Simulation summary

DFT-HSE06 gives ZnBeIn4S8 [F-43m] a computed least direct gap of 2.53 eV. linear response in r²SCAN gives YB12 [Fm-3m] an electron-phonon coupling λ of 0.28. r²SCAN+rVV10 gives Zr2InN [P63/mmc] a bulk modulus of 147 GPa. DFT-r2SCAN gives Na2CaTa2Nb2O8 [P2/m] a volume of 11.6 Å³ per atom. DFT-r2SCAN predicts that Cu2Zn3Se5 [R3m] has a bulk modulus of 69 GPa. phonons alone in r²SCAN, at 300 K gives Sc2MgTiB4N2 [R3m] a mean free path of electrons at 300 K in r2SCAN, with any correction for spin-orbit coupling of 11.8 nm and a phonon-limited resistivity at 300 K of 31.37 μΩ cm. r²SCAN+rVV10 gives FrPbF3 [R3m] a formation energy of -2.71 eV per atom. DFT-PBEsol predicts that Y4CON2 [R-3m] has a formation energy of -1.80 eV per atom.